monoclinic VO(SeO$_{3}$) (vanadyl selenite) (P2$_{1}$/c, No. 14), at a temperature of 300 K
functional: r2SCAN+U
median phonon group velocity (heat-carrying modes, minimum-κ direction): 1.6 km s⁻¹
median τ$_{ph}$ (heat carriers, lowest-κ direction): 1.5 ps

double perovskite Ca$_{2}$ScTaO$_{6}$, mobile electrons
functional: r2SCAN + spin-orbit coupling
thermopower S with 1e+18 carriers/cm³ at 300 K: -500 μV K⁻¹
thermopower S with 1e+19 carriers/cm³ at 300 K: -307 μV K⁻¹
thermopower S with 1e+20 carriers/cm³ at 300 K: -154 μV K⁻¹
thermopower S with 1e+21 carriers/cm³ at 300 K: -85 μV K⁻¹

orthorhombic BaAg$_{2}$ZrS$_{4}$ (I222, No. 23)
functional: r2SCAN+rVV10
first moment of the normalized silver partial phonon density of states: 77 cm⁻¹
first moment of the normalized barium partial phonon density of states: 78 cm⁻¹
first moment of the normalized zirconium partial phonon density of states: 178 cm⁻¹
first moment of the normalized sulfur partial phonon density of states: 223 cm⁻¹

orthorhombic CsSCN (caesium thiocyanate) (Pnma, No. 62)
functional: r2SCAN+rVV10
average on-site IFC (Cs): 32 N/m
average on-site IFC (C): 746 N/m
average on-site IFC (N): 568 N/m
average on-site IFC (S): 211 N/m

Cu3Au-type Pt$_{3}$Zn
functional: r2SCAN
first moment of the normalized platinum partial phonon density of states: 115 cm⁻¹
first moment of the normalized zinc partial phonon density of states: 144 cm⁻¹

rhombohedral InGaO$_{3}$ (R$\bar{3}$, No. 148)
functional: r2SCAN
temperature coefficient of the valence band edge at 300 K (fixed lattice): 0.33 meV/K
shift of the valence band top due to zero-point vibrations in a fixed cell: 262 meV
fixed-lattice ΔE$_{VBM}$(300 K): 314 meV

rhombohedral PbTiO$_{3}$ (lead(II) titanate) (R$\bar{3}$, No. 148)
functional: r2SCAN+rVV10
average on-site IFC (Pb): 151 N/m
average on-site IFC (Ti): 310 N/m
average on-site IFC (O): 189 N/m

orthorhombic SrZnOSe (Cmc2$_{1}$, No. 36)
functional: r2SCAN
maximum e$_{33}$ over all directions: 0.34 C/m²
maximum longitudinal piezoelectric strain constant: 6.4 pC/N
maximum shear piezoelectric charge constant: 14.4 pC/N
magnitude of the hydrostatic piezoelectric strain constant: 2.2 pC/N
piezoelectric voltage constant g$_{33}$ maximized over crystal orientation: 71.7 mV m/N
largest squared thickness coupling factor: 1.5 %

rhombohedral MnGe$_{2}$Te$_{4}$ (R$\bar{3}$m, No. 166), at a temperature of 300 K
functional: r2SCAN+rVV10
median free path of the heat carriers: 19 nm
v$_{median}$ of heat-carrying phonons: 1.4 km s⁻¹
median relaxation time of heat-carrying phonons: 13 ps

rhombohedral Y$_{2}$(SeO$_{4}$)$_{3}$ (yttrium(III) selenate) (R$\bar{3}$c, No. 167)
functional: r2SCAN
remark: has imaginary modes; without LO-TO splitting
ω$_{max}$(Γ): 1004 cm⁻¹

trigonal Ba$_{3}$MgSb$_{2}$O$_{9}$ (P$\bar{3}$m1, No. 164), at a temperature of 300 K
functional: r2SCAN
median free path of the heat carriers: 45 nm
v$_{median}$ of heat-carrying phonons: 3.3 km s⁻¹
median relaxation time of heat-carrying phonons: 13 ps

hexagonal WMoSe$_{3}$S (P$\bar{6}$m2, No. 187)
functional: r2SCAN + spin-orbit coupling
remark: The undoped crystal's own electrons and holes change the coefficient by 10 μV/K or more up to 10¹⁸ per cm³ at 600 K and up to 10¹⁹ at 900 K, and the second set's often at heavier doping and lower temperature too. Those values, of which some even have their sign reversed, hang on the gap, and on giving electrons and holes the same relaxation time. r2SCAN usually makes a gap too narrow. HSE06 gives these bands a gap of 0.79 eV
number density of carriers of each sign without doping at 300 K: 2.5e+14 cm^-3
number density of carriers of each sign without doping at 600 K: 1.8e+17 cm^-3
number density of carriers of each sign without doping at 900 K: 2.2e+18 cm^-3